* PdTa2Se6 (C2/m), Bi-for-Se substitution (Bi(Se)) (site 2 of 3), sublattice concentration 1/18: HISS density of states within about 0.4 eV of the Fermi level 0.171 states/eV per atom
* CaWO4 (I41/a), (101) surface, 9.5 Å film: r2SCAN ionization energy 6.4 eV
* PdN2O6 (P21/c), nanosheet, 1L nanosheet: v2-sregTM ionization energy 7.1 eV
* Ta3Si5C8 (Pm), neutral Ta vacancy defect (Vac(Ta)) (site 2 of 3), 32-atom supercell: r2SCAN density of states within about 0.4 eV of the Fermi level 0.188 states/eV per atom
* ZnAgCu5O8 (Immm): PBEsol (remark: doubtful: the cell and its end members may not have kept one structure) energy of mixing from Cu6ZnO8 and Ag6ZnO8 in the Fm-3m structure 3.004 meV/atom
* RuNiSi (Pnma), (001) surface, 10.4 Å film: HSE06 work function 4.8 eV
* H8CdCuO4Cl4 (P-1): LDA largest spin moment on one atom 0.538 μB
* AlAg2 (C2/c): r2SCAN shortest distance between two atoms 2.792 Å
* Cu2NiIr (P4mm), (110) surface, 9.2 Å thick: LDA density of states within about 0.2 eV of the Fermi level 1.285 states/eV per atom
* Al5Ga3P4As4 (Cm): r2SCAN mean electron effective mass 0.24 m_e
* Ti12CO3N2 (Cmm2): MACE-MPA-0 (machine-learned potential) (remark: doubtful: the cell is unstable against strain in DFT) shear modulus (Hill average) 79.51 GPa, Young's modulus (Hill average) 209.4 GPa, Poisson's ratio (Hill average) 0.317, longitudinal speed of sound in a polycrystal 7.768 km/s, transverse speed of sound in a polycrystal 4.021 km/s, elastic Debye temperature 578.5 K
* Pt3Hf2Mg2 (R3m), neutral Pt vacancy defect (Vac(Pt)) (site 1 of 3), 28-atom supercell: MS-B86bl calculated gap between filled and empty levels 0.000 eV
* GaVHf (P4/nmm), (100) surface, 5.5 Å thick: PET-MAD-S 1.6 (machine-learned potential) surface energy 2.5 J/m2
* Au12Ge (Im-3), Cu substituting for Au, 1 in 24: HSE06 density of states within about 0.4 eV of the Fermi level 0.300 states/eV per atom
* Ca2Ti2SO5 (Fmm2): MACE-MPA-0 (machine-learned potential) formation energy -3.0 eV/atom
* Al4MgO7 (C2/c), Si-for-Al substitution (Si(Al)) (site 2 of 2), sublattice concentration 1/16: r2SCAN calculated widest gap near the Fermi level 4.914 eV, calculated gap between filled and empty levels 0.000 eV